Computed values

hybrid DFT (HSE06) run on w-AlN, vacancy–Ga defect pair (Va_Al–Ga_Al), charge -2, spin 1/2, about Cs symmetry, nucleus: Al with 4 N at 1.86 to 1.90 Å, 1.86 Å from the atom with the most spin, mean of 2 alike finished: ²⁷Al nuclear quadrupole coupling constant (NQCC) = 3.73 MHz, asymmetry parameter η = 0.82, ∫(ρ↑ − ρ↓) dV over the atom's Voronoi cell = 0.001 electrons, PAW-sphere s spin population of the atom = -0.003 electrons, p-projected spin magnetization within the atom's PAW sphere = -0.005 electrons, N_d↑ − N_d↓ in the atom's PAW sphere = 0.004 electrons
PBEsol on HSE06 geometries run on α-Al2O3 [R-3c, No. 167], vacancy–Hf defect pair (Va_Al–Hf_Al), charge -1, spin 1/2, about C1 symmetry, nucleus: Al with 6 O at 1.85 to 1.94 Å, 1.89 Å from the atom with the most spin finished: ²⁷Al nuclear quadrupole coupling constant (NQCC) = -2.86 MHz, ∫(ρ↑ − ρ↓) dV over the atom's Voronoi cell = -0.003 electrons